Computed values

At the PBEsol on r2SCAN+rVV10 geometries level, an anatase cell of 8 TiO2 units with 2 of its titanium atoms replaced by tellurium (one quasirandom arrangement, vanishing stress tensor, sp. gr. P-1, ideal anatase crystal axes labeled so that a ≤ b) (remark: this method missed its lab check) shows an optical dielectric constant along the a axis of 5.41, an ε∞ along b of 6.04 and an ε^∞_cc of 6.15. According to r2SCAN+rVV10, oxygen-deficient La-doped rutile TiO2 (2 Ti-site La and 1 O vacancy in 8 f.u.) (minimum-energy configuration among those examined, no residual stress, sp. gr. P1, rutile parent-cell axes (a ≤ b)) (remark: not checked against measurements; the rutile cell is probably only metastable; the rutile cell is partly reconstructed; from finite fields, so perhaps 2-3% low) has an optical dielectric constant along the a axis of 4.47, an ε∞ along b of 4.56 and an ε^∞_cc of 4.92. According to PBEsol, perovskite NaTaO3 ((001) film at -1% biaxial strain, space group Pnma, pseudocubic axes a ≤ b) (remark: the same calculation in PBEsol on the r2SCAN+rVV10 structure missed its lab check) has an optical dielectric constant along the a axis of 5.27, an ε∞ along b of 5.27 and an ε^∞_cc of 5.29. At the PBEsol on r2SCAN+rVV10 geometries level, rutile-phase TiO2 with 1 substitutional Si on the Ti sublattice per 8-formula-unit supercell (0% biaxially strained (001) layer, C2/m symmetry, axes in the ideal rutile setting, a ≤ b) (remark: this method missed its lab check) shows an optical dielectric constant along the a axis of 6.72, an ε∞ along b of 6.72 and an ε^∞_cc of 8.04. At the LDA level, rutile TiO2 ((110) film at -1% biaxial strain, space group Cmmm, the ideal rutile cell's axes a ≤ b) (remark: the same calculation in PBEsol on the r2SCAN+rVV10 structure missed its lab check; its symmetry isn't settled) shows an optical dielectric constant along the a axis of 7.41, an ε∞ along b of 7.41 and an ε^∞_cc of 8.79. At the LDA level, TiO2 with a rutile-type crystal structure ((111) epi film at 25% of full lattice-matching strain to IrO2, sp. gr. C2/m, ideal rutile coordinates with a ≤ b) (remark: the same calculation in PBEsol on the r2SCAN+rVV10 structure missed its lab check) shows an optical dielectric constant along the a axis of 7.48, an ε∞ along b of 7.48 and an ε^∞_cc of 8.86. According to PBEsol, a NaCl-type MgO–BeO superlattice with (001) orientation (1:1 cation-layer sequence, relaxed to zero stress, P21, apc ≤ bpc) (remark: the same calculation in PBEsol on the r2SCAN+rVV10 structure missed its lab check; the rock-salt cell is probably only metastable) has an optical dielectric constant along the a axis of 3.08, an ε∞ along b of 3.02 and an ε^∞_cc of 3.11. At the PBEsol on r2SCAN+rVV10 geometries level, the RP-type layered perovskite Sr5Ti4O13 ((001) film at -2% biaxial strain, space group Ccce, the ideal Ruddlesden-Popper cell's axes a ≤ b) (remark: this method missed its lab check) shows an optical dielectric constant along the a axis of 5.92, an ε∞ along b of 5.92 and an ε^∞_cc of 5.60. According to LDA, SrTiO3 with the perovskite structure ((111) film clamped to the lattice of SrVO3, space group P-1, pseudocubic axes a ≤ b ≤ c) (remark: the same calculation in PBEsol on the r2SCAN+rVV10 structure missed its lab check) has an optical dielectric constant along the a axis of 6.30, an ε∞ along b of 6.31 and an ε^∞_cc of 6.31. At the PBEsol on r2SCAN+rVV10 geometries level, a rutile cell of 8 TiO2 formula units with 2 Ti replaced with Y and 2 H inserted interstitially (lowest arrangement found, stress-free, space group Ima2, the ideal rutile cell's axes a ≤ b) (remark: this method missed its lab check) shows an optical dielectric constant along the a axis of 5.70, an ε∞ along b of 5.70 and an ε^∞_cc of 6.15. According to LDA, (La, Al) co-substituted perovskite SrTiO3 (1 La on Sr sites and 1 Al on Ti sites per 4 formula units) (most stable configuration found, (001)-oriented film, -1% epitaxial strain, P2 symmetry, pseudocubic a ≤ b) (remark: the same calculation in PBEsol on the r2SCAN+rVV10 structure missed its lab check; for one orientation of the dopants) has an optical dielectric constant along the a axis of 5.65, an ε∞ along b of 5.78 and an ε^∞_cc of 5.70. According to PBEsol on r2SCAN+rVV10 geometries, BaTiO3 with the perovskite structure ((001) epilayer on SrVO3 with no strain relaxation, P4mm structure, pseudocubic coordinates with a ≤ b) (remark: this method missed its lab check) has an optical dielectric constant along the a axis of 6.00, an ε∞ along b of 6.00 and an ε^∞_cc of 4.98. At the LDA level, GdScO3 with the perovskite structure ((001) film at +3% biaxial strain, space group Cc, pseudocubic axes a ≤ b) (remark: the same calculation in PBEsol on the r2SCAN+rVV10 structure missed its lab check) shows an optical dielectric constant along the a axis of 4.73, an ε∞ along b of 4.73 and an ε^∞_cc of 4.71. At the PBEsol on r2SCAN+rVV10 geometries level, rock-salt-structured MgO with Mg-site Be substitution (6 in 16 f.u.) (one special quasirandom structure, stress-free, space group P1, pseudo-cubic axes ordered a ≤ b ≤ c) (remark: this method missed its lab check; the rock-salt cell is probably only metastable; the rock-salt cell is far from its ideal form) shows an optical dielectric constant along the a axis of 3.09, an ε∞ along b of 3.10 and an ε^∞_cc of 3.08. At the LDA level, a rutile cell of 8 TiO2 formula units with 1 Ti replaced with Gd and 1 H inserted interstitially (minimum-energy configuration among those examined, no residual stress, sp. gr. P1, rutile parent-cell axes (a ≤ b)) (remark: the same calculation in PBEsol on the r2SCAN+rVV10 structure missed its lab check) shows an optical dielectric constant along the a axis of 6.38, an ε∞ along b of 6.37 and an ε^∞_cc of 7.15. According to LDA, a (110) superlattice of perovskite SrTiO3 and LaAlO3 (1 and 1 cation planes in turn, stress-free, space group Pmma, pseudocubic axes a ≤ b) (remark: the same calculation in PBEsol on the r2SCAN+rVV10 structure missed its lab check; its symmetry isn't settled) has an optical dielectric constant along the a axis of 5.23, an ε∞ along b of 5.23 and an ε^∞_cc of 5.34. At the r2SCAN+rVV10 level, perovskite SrTiO3 with 3 Sr replaced by Ba in a supercell of 4 formula units (lowest arrangement found, (001) film clamped to the lattice of SrRuO3, space group P4mm, pseudocubic axes a ≤ b) (remark: not checked against measurements; for one orientation of the dopants; from finite fields, so perhaps 2-3% low) shows an optical dielectric constant along the a axis of 5.64, an ε∞ along b of 5.64 and an ε^∞_cc of 5.03. According to r2SCAN+rVV10, SrZrO3 with the perovskite structure (epitaxial (110) film, in-plane biaxial strain of -2%, orthorhombic Pnma, pseudocubic cell with a ≤ b) (remark: not checked against measurements; from finite fields, so perhaps 2-3% low) has an optical dielectric constant along the a axis of 4.27, an ε∞ along b of 4.27 and an ε^∞_cc of 4.23. According to PBEsol, SrTiO3 with the perovskite structure ((111) film clamped to the lattice of SrIrO3, space group Cc, pseudocubic axes a ≤ b ≤ c) (remark: the same calculation in PBEsol on the r2SCAN+rVV10 structure missed its lab check; its symmetry isn't settled) has an optical dielectric constant along the a axis of 5.99, an ε∞ along b of 6.06 and an ε^∞_cc of 6.06. According to PBEsol on r2SCAN+rVV10 geometries, the RP-type layered perovskite Sr3Hf2O7 (-2% biaxially strained (001) film, C2/c structure, axes as in the high-symmetry RP parent cell, a ≤ b) (remark: this method missed its lab check) has an optical dielectric constant along the a axis of 4.22, an ε∞ along b of 4.22 and an ε^∞_cc of 4.28. According to LDA, a rutile cell of 16 TiO2 formula units with 1 Ti replaced with Be and 2 H inserted interstitially (minimum-energy configuration among those examined, no residual stress, sp. gr. P1, rutile parent-cell axes (a ≤ b)) (remark: the same calculation in PBEsol on the r2SCAN+rVV10 structure missed its lab check; the rutile cell is partly reconstructed; the rutile cell can't hold a distortion that may lower it) has an optical dielectric constant along the a axis of 6.74, an ε∞ along b of 6.82 and an ε^∞_cc of 7.88. At the PBEsol on r2SCAN+rVV10 geometries level, rutile TiO2 with 1 Sr for Ti and 1 O vacancy in 8 formula units (lowest arrangement found, stress-free, space group Cm, the ideal rutile cell's axes a ≤ b) (remark: this method missed its lab check) shows an optical dielectric constant along the a axis of 5.24, an ε∞ along b of 5.24 and an ε^∞_cc of 5.81. At the PBEsol level, anatase TiO2 ((001) film clamped to the lattice of SrVO3, space group I41/amd, the ideal anatase cell's axes a ≤ b) (remark: the same calculation in PBEsol on the r2SCAN+rVV10 structure missed its lab check) shows an optical dielectric constant along the a axis of 6.88, an ε∞ along b of 6.88 and an ε^∞_cc of 6.36. According to LDA, Ruddlesden-Popper Sr2TiO4 with 1 La for Sr and 1 Al for Ti in 4 formula units (lowest arrangement found, stress-free, space group Pmm2, the ideal Ruddlesden-Popper cell's axes a ≤ b) (remark: the same calculation in PBEsol on the r2SCAN+rVV10 structure missed its lab check) has an optical dielectric constant along the a axis of 4.90, an ε∞ along b of 4.90 and an ε^∞_cc of 4.72.